Computed values

## Al2O3 on the cation-terminated In0.5Ga0.5As(001) surface, O atom (bonded to 3 Al at 1.72 to 1.88 Å; 3.5 Å from the defect's centre; 2.8 Å into the amorphous Al2O3 from the interface) at a Ga dangling bond (backed by two As and one O) with added F (charge 0; at the interface) in a stack
HSE06 ΔSCF results
remark: atoms' shifts narrowly missed their lab check; one small model of the interface; the alloy is an ordered stand-in
O 1s chemical shift relative to the same atom in the absence of the defect: -0.25 eV

## elementary step Co(CO)3(NO)* ⟶ Co(CO)2(NO)* + CO* on CoSi2(111) (Si termination) precovered with 3.6 CO/nm², 1.12 nm² cell
RPBE//rev-vdW-DF2 results
remark: any barrier to entering the layer is left out
apparent activation energy relative to the gas-phase reactant: 1.43 eV

## Si-O bond breaking by H3PO4(aq) in SiO2 modeled as a Si(OH)3-OSiH3 cluster, no further explicit waters, etchant at 1 mol/L, associative path
PBE0-D3(BJ)/SMD//B3LYP-D4 results
remark: this method missed its lab check
Gibbs free energy barrier at 25 °C (largest rise from the reactants or any preceding minimum): 74.7 kJ/mol
log10 of the Eyring rate constant per bond (s⁻¹) at 25 °C and 1 M etchant: -0.3

## I adatom on Rh(111) precovered with 11.9 F atoms per nm², 1.01 nm² cell
RPBE//rev-vdW-DF2 results
remark: the same calculation in rev-vdW-DF2 missed its lab check on clean surfaces
energy of adsorption (negative = exothermic): -1.39 eV
weakening of adsorption relative to the clean surface (positive if weaker): 1.26 eV

## amorphous In-Ga mixed oxide with a molar In-to-Ga ratio of 1:2, Ga atom (neighbours O at 1.79, 1.82 and 1.84 Å; H at 1.63 Å; nearest metal In at 3.06 Å; 1.63 Å from the defect) at interstitial H (charge -1; as H on metal; nearest metals Ga at 1.6 Å, In at 1.9 Å, Ga at 2.9 Å, Ga at 3.3 Å and In at 3.6 Å)
r2SCAN results
remark: not checked against measurements; a learned potential made the glass; usually not the lowest form at this charge; without the cell's charged background, about 0.2 eV higher per unit of positive charge; with the core hole its sign may differ
ΔEB(Ga 1s, initial state) with respect to the pristine-film Ga average: -0.32 eV
defect-induced initial-state shift in the Ga 1s binding energy of the same atom: 0.11 eV

## ordered Hf0.5Zr0.5O2 (space group Pc), fluorine replacing oxygen next to nitrogen replacing oxygen (FO–NO), polar orthorhombic phase, Hf and Zr in alternate (001) planes, charge +1, spin 1/2, on the O site with 1 Hf and 2 Zr at a mean 2.11 Å and the O site with 2 Hf and 1 Zr at a mean 2.11 Å, about C1 symmetry, nucleus: O with 2 Zr at 2.03 to 2.14 Å and 1 Hf at 2.14 Å, 2.82 Å from the atom with the most spin
PBEsol on HSE06 geometries results
remark: this charge is never the stable one
¹⁷O isotropic hyperfine coupling constant: -8.43 MHz
electron–nuclear dipolar coupling constant T for ¹⁷O (A∥ = A_iso + 2T): -4.72 MHz
¹⁷O quadrupole coupling constant: 1.56 MHz
N↑ − N↓ in the atom's Voronoi cell: 0.029 electrons

## otherwise H-covered 2×1 surface of diamond(001), reaction B(CH3)3(g) → B(CH3)2* + CH3* (dissociative adsorption) at the two atoms of one dimer (bare C and bare C), 1.01 nm² cell
r2SCAN+rVV10 results
zero-point energy correction to the activation energy from the adsorbed state: 0.04 eV
ZPE contribution to the saddle-point energy relative to the separated reactants: 0.08 eV
ΔZPE_ads before reaction: 0.04 eV
difference in zero-point energy between the product and the separated reactants (product minus reactants): 0.19 eV

## amorphous Ga-Zn mixed oxide with a molar Ga-to-Zn ratio of 1:5, Zn atom (bonded to 4 O at 1.92 to 2.02 Å), defect-free, quenched sample 7
r2SCAN results
remark: such values missed their lab check; a learned potential made the glass
zinc-67 quadrupolar coupling C_Q: 25.5 MHz
quadrupole asymmetry parameter η: 0.48

## rhombohedral LaAlO3 (space group R-3c), Sc on Al's site, net spin 1 μB at charge +1 and 0 μB at charge 0
HSE06 results
(+1/0) thermodynamic transition level above the valence band edge: 0.12 eV
(+1/0) thermodynamic transition level below the conduction band edge: 5.34 eV

## amorphous In-Zn mixed oxide with a molar In-to-Zn ratio of 1:3, O atom (bonded to 1 In and 3 Zn; 2.79 Å from the defect) at an O vacancy with one H 2.4 Å away (charge -1; as H on metal; the missing O was bonded to 1 In and 3 Zn; the metals nearest to the vacant site are In at 1.7 Å, Zn at 1.8 Å, Zn at 2.0 Å, Zn at 2.3 Å and In at 3.3 Å)
HSE06 on r2SCAN geometries results
remark: such values missed their lab check; a learned potential made the glass; it may ionize in a larger cell; metals trap two of the electrons, and in HSE06 such forms are almost never as stable as charge +1
¹⁷O C_Q: 5.08 MHz

## Os (space group P63/mmc), carbon interstitial (C(i)), most stable site, C next to 6 Os, C taken from CH4 with release of H2
RPBE on rescaled r2SCAN geometries results
remark: the same calculation in r2SCAN missed its lab check on heats of solution
E_sol (no ZPE): 4.37 eV
dissolution energy with r2SCAN zero-point correction: 3.84 eV

## α-cristobalite SiO2(101) with 4.9 single silanols per nm², C atom (in C4H11HfO2; bonded to 3 H and C; one of 2 alike) of the adsorbed product of the step O-Hf(OEt)3* → O-HfH(OEt)2* + MeCH=O (earlier: Hf(OEt)4 monomer binds at O-H and loses OEt as EtOH), coverage 0.61 per nm²
r2SCAN ΔSCF on r2SCAN+rVV10 geometries results
remark: not checked against measurements; the product may have lower forms
core-level C 1s binding-energy shift (relative to C bonded to 3 H and C in gaseous Hf(OEt)4): -0.07 eV
initial-state part of the C 1s shift (relative to C bonded to 3 H and C in gaseous Hf(OEt)4): 0.39 eV
final-state (screening) part of the C 1s shift (relative to C bonded to 3 H and C in gaseous Hf(OEt)4): -0.46 eV